Computed values

We ran HSE06-D3(BJ)//r2SCAN+rVV10 on gaseous AlHF2 (remark: only r2SCAN+rVV10 has a lab check's verdict) and found that its dimerisation energy (per dimer, negative if bound) is -1.97 eV.

When gaseous GaF(OCH3)2 is calculated with r2SCAN+rVV10, the dimerisation energy (per dimer, negative if bound) is -2.35 eV.

We ran rev-vdW-DF2//r2SCAN+rVV10 on gaseous InBr3 (remark: only r2SCAN+rVV10 has a lab check's verdict) and found that its dimerisation energy (per dimer, negative if bound) is -1.05 eV.